Simulation summary

Compound & Symmetry & Method & r²SCAN adsorption energy E_ads of molecularly adsorbed H2O [eV] \\
\hline
Ta5GeSi2(112) surface & I4/mcm & DFT-r2SCAN & -1.14 \\
Rh3CuZn4(100) surface & I4/mmm & DFT-r2SCAN & -0.38 \\